Simulation summary

Q: What does r2SCAN+SOC give for MnIr2Al3 [P4/mmm, tetragonal]?
A: The theoretical energy band gap is 0.00 eV.

Task: estimate the r2SCAN+rVV10 result for ordered In0.8Al0.2P0.8Sb0.2 [Imm2, orthorhombic] (uniaxially strained by +1.5% along [010]).
Answer: theoretical energy band gap 0.72 eV